Calculated properties

According to RPBE, interstitial F at the Σ3 (111)[11̄0] symmetric tilt grain boundary in fluorite NiSi₂ (one solute per 0.88 nm² of boundary area) (remark: not checked against measurements) has a segregation energy from an interstitial site in bulk NiSi2 (negative if bound) (most stable site) of -1.52 eV.
At the HSE06-D3(BJ)//r2SCAN+rVV10 level, the reaction SiH4(g) + NH2* → NH(SiH3)* + H2(g) (exchange with a surface group; the two bonds swap partners) at a surface Al atom on otherwise clean AlN(101̄0) surface (neighbouring N site occupied by H, cell area 1.23 nm²) (remark: not checked against measurements; other bonds change too) shows an activation barrier (from the adsorbed state) of 1.62 eV, a transition-state energy (relative to the separated reactants) of 0.80 eV and a reverse barrier (from the adsorbed products) of 2.05 eV.
According to LAK on r2SCAN geometries, a Ga atom (bonded to 4 O at 1.78 to 1.84 Å) in amorphous In-Ga-O with In:Ga = 1:2 (sample 3, generated by quenching, no defect introduced) (remark: such values missed their lab check; a learned potential made the glass) has a quadrupole coupling C_Q of ⁷¹Ga of -18.4 MHz.
At the HSE06-D3(BJ)//r2SCAN+rVV10 with a ωB97M-V cluster correction level, the reaction O-Si(OEt)3* + OH → O-Si(OEt)2(OCHMe)* + H2O (hydrogen abstraction by a radical; following O-H* + Si(OEt)4 → O-Si(OEt)3* + EtOH; the grafted Si is bonded to one O of the surface) on α-cristobalite SiO₂(101) with a single-silanol density of 4.9 nm⁻² (1.63 nm² surface cell) (remark: not checked against measurements; no saddle was found) shows an overall barrier (largest rise from any state to a later one, desorption included) of 0.64 eV.
According to r2SCAN+rVV10, the Pt(111)/w-Al₀.₆₇Sc₀.₃₃N(0001)/Pt(111) capacitor in short circuit (8 cation planes thick, ordered alloy with zigzag chains of the rarer cation, fcc Pt strained to fit the film, single domain, with In in place of all the outermost cations at its top interface, polarized away from the top interface) (remark: not checked against measurements; an interface reacted) has an out-of-plane zero-field polarization of the structure in the film's middle (counted from the layered hexagonal structure) of 103.2 μC/cm², an electric displacement field in the film's middle of 101.9 μC/cm² and an out-of-plane strain in the film's middle (relative to the bulk at the same in-plane lattice) of -0.3 %.
At the LAK on r2SCAN geometries level, an O atom (bonded to 2 In and 1 Zn; 3.44 Å from the defect) at an O vacancy (charge 0; the missing O was bonded to 2 In and 1 Zn; nearest metals Zn at 1.2 Å, In at 1.9 Å, In at 2.1 Å, Zn at 3.2 Å and Zn at 3.4 Å) in amorphous In-Zn-O with In:Zn = 1:3 (remark: such values missed their lab check; a learned potential made the glass) shows a quadrupole coupling C_Q of ¹⁷O of 4.24 MHz.
At the r²SCAN level, a palladium-for-zirconium substitution (Pd_Zr) in monoclinic zirconium oxide (M_tot = 0 μ_B at q = 0, M_tot = 1 μ_B at q = -1) (remark: such values missed their lab check) shows an emission width at 0 K (electron capture at charge 0) of 0.57 eV.
According to spin-polarized r2SCAN+rVV10 on geometries relaxed without spin, the Ru/o-ZrO₂/Ru stack in short circuit ((111)-oriented Pca2_1 film, (0001)-oriented metal) (6 cation planes thick, hcp Ru strained to fit the film, abrupt single-domain model, polarization counted from cubic fluorite, polarized from bottom to top, with one O vacancy just under cation plane 3 from the bottom (by its place in the cubic fluorite), on a site that is fourfold in the bulk, one per 46 Å², neutral cell) (remark: not checked against measurements) has a vacancy formation energy (relative to O2 at 0 K, uncorrected) of 6.37 eV.
At the rev-vdW-DF2 level, the reaction Ni(dmap)* → Ni* + dmap* on Al/Ni-terminated NiAl(110) precovered with 5.3 Al(CH3) per nm² (0.94 nm² cell, dmap: 1-dimethylamino-2-propoxide) (remark: this method missed its lab check on clean surfaces' barriers; an adsorbed state may be short-lived; the saddle has no imaginary mode on a rigid slab; a lower path may have been missed; DFT didn't follow the whole path) shows a reverse activation barrier from the separately adsorbed products of 1.00 eV.
At the HSE06 level, N_O near the a-Al₂O₃/a-InGa₃Zn₂O₈ interface (d = 5.2 Å from interface 1 into a-Al₂O₃, local coordination 4 × Al) (remark: one site in one model; a metastable level; includes a wider rearrangement of the stack; not converged with the cell's size; this method missed its lab check) shows a transition level above valence band of amorphous InGa3Zn2O8 (+5/+4) of 2.14 eV, a transition level below conduction band of amorphous InGa3Zn2O8 (+5/+4) of 0.72 eV, a transition level above valence band of amorphous Al2O3 (+5/+4) of 1.79 eV, a transition level below conduction band of amorphous Al2O3 (+5/+4) of 3.65 eV, a transition level above valence band of amorphous InGa3Zn2O8 (+4/+3) of 1.06 eV and a transition level below conduction band of amorphous InGa3Zn2O8 (+4/+3) of 1.80 eV.
According to harmonic transition-state theory on r2SCAN+rVV10//rev-vdW-DF2, the reaction Ru(CH2CHCHCH2)(PhEt)* → Ru(CH2CHCHCH)(PhEt)* + H* on Ru(0001) precovered with 7.5 CO per nm² (1.59 nm² cell, PhEt: ethylbenzene) (remark: the same calculation in rev-vdW-DF2 missed its lab check on clean surfaces' barriers; may be too fast, as any rise to the separated fragments isn't counted) has a log10 of the reaction probability per collision from the gas (300 °C, if the layer doesn't block it) of 0.0.
At the LAK on r2SCAN geometries level, the 42 Zn atoms in amorphous In-Ga-Zn-O (In:Ga:Zn = 1:3:6) (sample 8, generated by quenching, no defect introduced) (remark: such values missed their lab check; a learned potential made the glass) shows a mean size of the quadrupole coupling C_Q of ⁶⁷Zn (over all) of 24.0 MHz, a mean size of the quadrupole coupling C_Q of ⁶⁷Zn (over the 3 bonded to 3 O) of 54.5 MHz, a mean size of the quadrupole coupling C_Q of ⁶⁷Zn (over the 36 bonded to 4 O) of 21.7 MHz and a mean size of the quadrupole coupling C_Q of ⁶⁷Zn (over the 3 bonded to 5 O) of 21.2 MHz.